First-principles data

Q: What does DFT (r2SCAN) give for largely disordered Ni3Nb on an a-HfO2 substrate, interfacial oxygen 7 nm⁻² (remark: a learned potential made the glass)?
A: The work function of the parted electrode is 4.926 eV.